DFT results

crystal & space group & method & remark & result & experiment \\
\hline
MgTe & R-3m, No. 166 & HSE06+D3(BJ) & - & calculated energy gap 2.82 eV & MgTe (zincblende, F-43m): band gap = 3.4 eV (direct, low temperature) \\
ZrNbZn & I4mm, No. 107 & DFT (r2SCAN) & without LO-TO splitting & highest-frequency Γ mode without LO–TO splitting 202 cm-1 & - \\